Computed values

crystal & space group & system & theory & remark & result \\
\hline
($\bar{1}$11) facet of monoclinic HfO$_2$ hydroxylated to 2.3 terminal and 2.3 bridging OH sites per nm² & - & band of the wag of CH2 bonded to C and S (mixed with the rock of CH3 bonded to C; one mode per cell) at the reacting site after the step OH* + EtSH → SEt* + H2O, 1.3 nm² cell & rev-vdW-DF2 & not checked against measurements; the product may have lower forms & infrared band strength per cell for out-of-plane polarisation 4.7 km/mol \\
amorphous SiO2 with 4.1 OH per nm² & - & reaction O-H* + HfCp(NMe2)3 → O-Hf(C5H5)(NMe2)2* + HNMe2 (HfCp(NMe2)3 = (cyclopentadienyl)tris(dimethylamido)hafnium) at a full inhibitor layer of butyl(dimethylamino)dimethylsilane (bound by SiMe2(nBu)(NMe2) + H* → SiC6H15* + C2H7N; 2.1 per nm²), 1.45 nm² cell & rev-vdW-DF2//r²SCAN+rVV10 & not checked against measurements; one patch of a glass that a learned potential made; the separated products may be too high; the slab has a lower form & overall reaction energy, separated reactants to separated products -0.49 eV \\
α-alumina & - & vacancy-nitrogen pair (V$_{O}$–N$_{O}$), charge +2, spin 1/2, about C1 symmetry, nucleus: O with 4 Al at 1.86 to 2.03 Å, 2.5 Å from the atom with the most spin & hybrid DFT (HSE06) & - & ¹⁷O principal hyperfine coupling constant (smallest in magnitude) -4.77 MHz; ¹⁷O principal hyperfine coupling constant (middle by magnitude) -5.22 MHz; ¹⁷O principal hyperfine coupling constant (largest in magnitude) -20.7 MHz; core contribution to the ¹⁷O Fermi contact term 3.65 MHz \\
electron-impact ion-pair formation from gas-phase OsO$_2$Cl$_2$ giving OsO$_2$Cl⁺ and Cl⁻ & - & - & CCSD(T)//ωB97X-D3(BJ) & not checked against measurements; some of this molecule's thresholds have a large triples correction & 0 K thermochemical threshold energy 8.72 eV \\
loss of one I atom from adsorbed MoI$_3$ to the Mo(111) surface, leaving MoI$_2$* and I* & - & - & rev-vdW-DF2 & this method puts whole depositions too far uphill & reaction energy with each species adsorbed separately 0.02 eV \\
gaseous SiF3(OtBu) & - & name: (tert-butoxy)trifluorosilane & binary-encounter-Bethe (BEB) theory on Hartree-Fock orbitals with an ωB97M-V threshold & not checked against measurements & peak electron-impact total ionization cross section (TICS) 15.5 Å²; electron energy at the ionization cross section maximum 94 eV \\
gas-phase reaction Sc(OtBu)3 → Sc(OtBu)2 + OtBu & - & - & a collision-limit estimate on ωB97M(2)//PBE0-D3(BJ) & not checked against measurements & log10 of an upper bound on the high-pressure rate constant in s⁻¹ at 200 °C -34.3; log10 of an upper bound on the high-pressure rate constant in s⁻¹ at 300 °C -25.0; log10 of an upper bound on the high-pressure rate constant in s⁻¹ at 400 °C -18.5 \\
amorphous ternary oxide containing indium and zinc in a mole ratio of 1 to 3 & - & mean spectrum of 8 random O atoms, defect-free, quenched sample 4, 1 eV broadening, energy scale calibrated to ZnO's measured peak & r²SCAN with half a core hole & not checked against measurements; a learned potential made the glass & cross-section at the top of the only O K-edge NEXAFS peak 1.07 Mb \\
zincblende indium arsenide & F$\bar{4}$3m & platinum-for-indium substitution (Pt$_{In}$), with the pure elements as reservoirs & hybrid DFT (HSE06) & a hybrid suits this metal reservoir poorly; not checked against measurements & formation energy with the Fermi level at midgap 1.76 eV; most stable charge state with the Fermi level at midgap 1 e; defect formation energy at the valence band maximum (q = +1) 1.54 eV; defect formation energy at the valence band maximum (q = 0) 1.80 eV \\
the reaction CH2CCH* → CH2C* + CH* on Ru/Si-terminated CsCl-type RuSi(110) & - & - & rev-vdW-DF2 & this method missed its lab check & barrier height from the adsorbed reactant to the transition state 0.88 eV \\
rutile titanium dioxide & - & fluorine-for-oxygen substitution (F$_{O}$) & hybrid DFT (HSE06) & a further charge may be stable; this method missed its lab check & most positive thermodynamically stable charge state 1 e; lowest thermodynamically stable charge state 0.00 e \\
unsupported ($\bar{1}$01) nanosheet comprising 8 cationic layers of m-ZrO$_2$ (P21/c) & - & with 3 × (O replaced by 2 F) on each face per 35 Å² cell & r²SCAN+rVV10 & not checked against measurements; the k-mesh can miss a band edge & IP (average of both sides) 8.44 eV; mean of the top- and bottom-surface EAs 4.14 eV; calculated energy gap (counting any surface states) 4.30 eV \\